Calculated properties

compound  symmetry  system  theory  remark  result
rhombohedral BaTiO3  R3m  Ta on Ba's site  DD-RSH-CAM  this charge state isn't settled  distance from the Ta atom to its nearest neighbour, O (charge +3) 1.89 Å; displacement of the Ta atom from the lattice site (charge +3) 1.01 Å; distance from the Ta atom to its nearest neighbour, O (charge +2) 1.88 Å; displacement of the Ta atom from the lattice site (charge +2) 0.99 Å
CH3O adsorbed on Mo(110) precovered with 1.1 PhMe per nm²  -  1.75 nm² cell  rev-vdW-DF2  this method missed its lab check on clean surfaces; the clean surface's cell may differ in width  change in adsorption energy from the clean surface (positive if weaker) 0.06 eV
unsupported 6-cation-layer ZrO2 (101) slab cleaved from the tetragonal P42/nmc phase  -  indexed on a 3.6 × 3.6 × 5.2 Å cell, bare, doped with 2 In for Zr and 1 O vacancy per 45 Å² cell, dopants in the second cation layer  PBEsol on r2SCAN+rVV10 geometries  not checked against measurements  solution energy (taking up bixbyite In2O3 and giving off monoclinic ZrO2) 0.275 eV per In; change on doping in the vacuum-level step (face near the dopants minus far face) -0.83 eV
hydroxylated monoclinic HfO2 (001) facet with 7.6 μ-OH groups per nm²  -  Hf atom (in ClHf; bonded to Cl, and to 4 O of the surface) of the adsorbed product of the step O-H* + (O)2HfCl2* → (O)3HfCl* + HCl (earlier: HfCl4 binds at O-H and loses Cl as HCl, then the grafted group loses Cl as HCl to another O-H), coverage 0.95 per nm²  HSE06 ΔSCF on r2SCAN+rVV10 geometries  its lab check passed, but had no case like this; the product may have lower forms; less sure for a transition metal in a compound  core-level Hf 4f7/2 binding-energy shift (relative to the substrate's own line) -0.35 eV
Ru  P6_3/mmc  unsupported (11-20) film with a thickness of 0.68 nm, made, 5 atomic layers, with 5 H atoms/nm² adsorbed in an ordered layer on the top face, 300 K, current along [1-100]  RPBE on rescaled r2SCAN geometries  not checked against measurements; functionals differ widely on its moments  ballistic conductance per width 5.71 G₀/nm; ballistic conductance per cross-sectional area 0.647 ×10¹⁵ S/m²; ratio to the bulk's ballistic conductance per area 0.468; ratio to the bulk's conductivity (at the same constant relaxation time) 0.164; share of the ballistic conductance in the majority spin channel 47 %; ratio to the clean film's ballistic conductance (along the same crystal direction) 0.725
La_Si defect near the polar-face SiO2/4H-SiC interface  -  0.9 Å into the 4H-SiC from interface 2, the C face, (000-1), of 4H-SiC against SiO2, at a site bonded to 4 C  HSE  one site in one model; includes a wider rearrangement of the stack; not converged with the cell's size; its depth differs with its charge  effective correlation energy U (charge -2) -2.37 eV
baddeleyite (ZrO2)  -  substitutional La on the Zr site complexed with substitutional Ta on the Zr site, charge +1, spin 1/2, about C1 symmetry, nucleus: O with 3 Zr at 2.06 to 2.16 Å, 2.79 Å from the atom with the most spin  HSE  a lower, rearranged state exists  isotropic ¹⁷O hyperfine coupling a -3.80 MHz; axial ¹⁷O hyperfine coupling b (A∥ = a + 2b) -3.78 MHz; net spin on the atom (in its Voronoi cell) 0.021 electrons; net s spin on the atom (in its PAW sphere) 0.001 electrons; net p spin on the atom (in its PAW sphere) 0.018 electrons
GeSe (amorphous)  -  one N2 molecule, at one cell's bottleneck, in a ring of 10 Ge and 6 Se atoms, centred 2.32 Å from the nearest atom of the undisturbed glass, closest contact N to Se 2.79 Å  r2SCAN on r2SCAN+rVV10 geometries  not checked against measurements; a learned potential made the glass  barrier to permeation (highest point of the easiest path through the glass, relative to the free gas) 1.19 eV; barrier to diffusion (highest point of the easiest path through the glass, relative to the lowest site) 1.20 eV
W/N co-substituted anatase TiO2 with 1 W on the Ti sublattice and 2 N on the O sublattice per 16 f.u.  -  lowest arrangement found, stress-free, space group Pm, the ideal anatase cell's axes a ≤ b  r2SCAN+rVV10  not checked against measurements  lattice constant a 3.765 Å; lattice constant b 3.817 Å; lattice constant c 9.522 Å; volume per formula unit 34.21 Å³; largest deviation of a cell angle from 90° 0.4 degrees
the gas-phase protolysis CrO2Cl2 + N2H4 → CrO2(NH2NH)Cl + HCl  -  -  PW6B95-D3(BJ)//ωB97X-D3(BJ)  the same calculation in ωB97M-V missed its lab check on activation energies  activation enthalpy at 298 K (from separated reactants, singlet path) 15.7 kJ/mol
In2O3 (amorphous)  -  reaction In-O + CH3OH → In-OCH3 + H-O of one molecule with one In-O bond, at one 2.24 Å bond picked for a low transition state, with the attacked In bonded to 5 O, and the leaving O to 4 In at angles of 97°, 101° and 135° to the bond  r2SCAN+rVV10  a learned potential made the glass; the molecule falls apart with no barrier  calculated gap of the cell at Γ (in the product) 1.16 eV
HfZrO4  Pc  Sr on Hf's site next to Ti on Hf's site, polar orthorhombic phase, Hf and Zr in alternate (001) planes, charge -2, atom: Sr with 8 O at 2.26 to 3.05 Å, part of the defect  PBEsol ΔSCF on r2SCAN geometries  such values missed their lab check, which had only other elements  core-level Sr 3d binding-energy shift (relative to Sr on Hf's site at charge -2) 0.16 eV
free-standing Hf0.5Zr0.5O2 slab (parent phase: polar orthorhombic Pca21, orientation: (111), cation layers: 6)  -  polar axis c, Hf and Zr in alternate planes, with 1 × (OH⁻ added on the positive face and H⁺ added on the negative face), doped with 2 Gd for Hf and 1 O vacancy per 45 Å² cell, dopants in the middle layers  PBEsol on r2SCAN+rVV10 geometries  not checked against measurements; the doped film is only metastable; sensitive to the arrangement of H; its sign can depend on which middle layer the dopants took  change on doping in the vacuum-level step (polarization's positive face minus polarization's negative face) 0.35 eV
(101) surface of α-cristobalite SiO2 with 4.9 Q³ silanols/nm²  -  band of the antisymmetric N-C stretch of CH3 bonded to N (2 modes per cell) at the reacting site after the step Hf-O-H* + Hf(NMe2)4 → Hf-O-Hf(NMe2)3* + HNMe2 (earlier: HfCl4 binds at O-H and loses Cl as HCl, then H2O replaces the grafted group's Cl with OH, releasing HCl (three times)), 1.6 nm² cell  r2SCAN+rVV10  such values missed their lab check in r2SCAN+rVV10; the product may have lower forms  harmonic wavenumber of the band's lowest mode 1171 cm-1; harmonic wavenumber of the band's highest mode 1177 cm-1
HI on EtCp-precovered Rh(111) (1.9 EtCp/nm²)  -  1.57 nm² cell  rev-vdW-DF2  -  net Bader charge on the adsorbate 0.06 e; work function change on adsorption -0.04 eV; highest harmonic wavenumber of the adsorbate 1731 cm-1
YF3(010) with one added YF3 unit  -  reaction Y* + 3 F* + 2 Sn(acac)2(g) → YF(acac)2(g) + 2 SnF(acac)(g) at the added Y atom (originally bonded to 6 F), 1.66 nm² cell  r2SCAN+rVV10  this method missed its lab check on which materials etch  overall reaction energy per atom removed 1.82 eV
amorphous indium-gallium oxide (1:2 In:Ga)  -  Ga atom (with a share of the trapped electrons; neighbours O at 1.85, 1.88 and 1.88 Å; nearest metal In at 2.54 Å; 2.83 Å from the defect) at an O vacancy holding one H (charge -1; as H on metal; the missing O was bonded to 3 In and 1 Ga; nearest metals Ga at 1.8 Å, In at 2.2 Å, In at 2.4 Å, In at 2.7 Å and Ga at 2.8 Å)  HSE06 ΔSCF on r2SCAN geometries  not checked against measurements; a learned potential made the glass; metals trap two of the electrons, and in HSE06 such forms are almost never as stable as charge +1; includes a lasting rearrangement of the glass; without the cell's charged background, about 0.2 eV higher per unit of positive charge  core-level Ga 2p binding-energy shift (relative to its element's mean in the defect-free film) -0.70 eV
Ir(hfac)(CO)2(ads) → Ir(hfac)(CO)(ads) + CO(ads) on Ir(111) bearing 23.0 B atoms per square nanometre  -  1.61 nm² cell, hfac: hexafluoroacetylacetonate  harmonic transition-state theory on rev-vdW-DF2  this method missed its lab check on clean surfaces' barriers; the surface itself rearranges; the layer rearranges into a higher form than its reference, and a lower one may exist; the layer has a lower arrangement that the search missed; the search may have missed a lower arrangement of the layer; may be too fast, as any rise to the separated fragments isn't counted  log10 of the forward rate constant in s⁻¹ (200 °C) 5.1; log10 of the forward rate constant in s⁻¹ (300 °C) 6.7; log10 of the forward rate constant in s⁻¹ (400 °C) 7.8
the reaction WO2Cl2(g) + 3/11 chd(g) → W(s) + 3/11 CO2(g) + 15/11 CO(g) + 2 HCl(g) + 1/11 H2O(g)  -  chd: 1,3-cyclohexadiene  ωB97M(2) with measured sublimation enthalpies  the same calculation in ωB97M-V missed its lab check  reaction enthalpy at 298 K 2.58 eV
amorphous gallium-zinc oxide (1:5 Ga:Zn)  -  Zn atom (bonded to 4 O; 3.72 Å from the defect) at an O vacancy holding one H (charge +1; as H on metal; the missing O was bonded to 2 Ga and 1 Zn; nearest metals Ga at 1.7 Å, Zn at 2.0 Å, Ga at 2.9 Å, Zn at 3.1 Å and Ga at 3.4 Å)  LAK on r2SCAN geometries  such values missed their lab check; a learned potential made the glass  quadrupole coupling C_Q of ⁶⁷Zn 28.1 MHz
amorphous oxide with a metal composition of In:Ga:Zn = 2:3:1  -  H atom (neighbours Ga at 1.67 Å (which has 4 O); nearest O at 2.43 and 2.56 Å) at an O vacancy holding one H (charge 0; as H on metal; the missing O was bonded to 1 In, 2 Ga and 1 Zn; nearest metals Ga at 1.9 Å, Zn at 2.1 Å, Ga at 2.5 Å, In at 2.7 Å and Ga at 3.3 Å)  r²SCAN  not checked against measurements; a learned potential made the glass; it may ionize in a larger cell; this form is never the stable one in HSE06  isotropic ¹H hyperfine coupling 28.6 MHz; principal ¹H hyperfine value (smallest in size) 25.8 MHz; principal ¹H hyperfine value (middle in size) 26.4 MHz; principal ¹H hyperfine value (largest in size) 33.7 MHz
MgO  Fm-3m  substitutional B on the Mg site complexed with H at an interstitial site, charge +1, spin 1/2, about Cs symmetry, nucleus: O with 1 B at 1.47 Å and 4 Mg at 2.12 to 2.24 Å, 1.47 Å from the atom with the most spin  HSE  this charge is never the stable one  net p spin on the atom (in its PAW sphere) 0.019 electrons
rutile SnO2  -  substitutional Cd on the Sn site, charge 0, spin 1, about D2h symmetry, nucleus: Cd with 6 O at 2.12 to 2.15 Å, part of the defect, 2.15 Å from the atom with the most spin  HSE  the isotropic part lacks core polarization  isotropic ¹¹¹Cd hyperfine coupling a 471 MHz; axial ¹¹¹Cd hyperfine coupling b (A∥ = a + 2b) 7.26 MHz
gaseous SiCl2(NH2)  -  name: amidodichlorosilicon  binary-encounter-Bethe (BEB) theory on G0W0 levels//ωB97X-D3(BJ)  not checked against measurements  electron-impact ionization rate coefficient (Maxwellian electrons, kT = 2 eV) 3.6e-16 m³/s; electron-impact ionization rate coefficient (Maxwellian electrons, kT = 3 eV) 2.8e-15 m³/s; electron-impact ionization rate coefficient (Maxwellian electrons, kT = 5 eV) 1.8e-14 m³/s; electron-impact ionization rate coefficient (Maxwellian electrons, kT = 10 eV) 9.2e-14 m³/s